First-principles data

α-quartz SiO2(0001) surface with a coverage of 9.7 F per nm², etch step (*O)SiF3 + Cl2(g) → *OCl + SiClF3(g) (Cl2 breaking the last Si-O back bond; once the site has reacted with 1 HF), simulation cell with a 1.44 nm² cross-section parallel to the surface by ωB97M-V//r2SCAN+rVV10 (remark: r2SCAN+rVV10 missed its lab check on barriers; a lower path may exist) -> ΔE‡ relative to the adsorbed state 3.33 eV, apparent activation barrier relative to the separated reactants 3.10 eV, energy barrier of the back reaction from the adsorbed products 1.82 eV, effective activation energy Ea,eff (largest uphill climb from any state to a later one, desorption included) 3.33 eV
a-InGaZnO (In:Ga:Zn = 1:3:2), O atom (neighbours Ga at 1.86 Å (which has 4 O), Zn at 2.03 Å (4 O), Zn at 2.11 Å (4 O), In at 2.27 Å (6 O)), defect-free, melt-quenched sample 8 by DFT-r2SCAN (remark: not checked against measurements; a learned potential made the glass) -> O 1s XPS binding energy shift (initial-state approximation) referenced to the mean of all O sites in the defect-free film 0.34 eV
hafnia [No. 29], O self-interstitial next to a Ti-on-Hf substitution, charge -1, spin 1/2, about C1 symmetry, nucleus: Hf with 8 O at 2.08 to 2.46 Å, 2.09 Å from the atom with the most spin by DD-PBE0 on HSE06 geometries (remark: this charge is never the stable one; the electron may be partly the host's own; the isotropic part lacks core polarization) -> ¹⁷⁷Hf Fermi contact hyperfine interaction -22.9 MHz, axial part (A∥ − A_iso)/2 of the ¹⁷⁷Hf hyperfine tensor 0.83 MHz
B/Mo(211) (single adatom) by RPBE (remark: not checked against measurements) -> energy change on adsorbing an isolated atom on the surface (negative if bound) -5.884 eV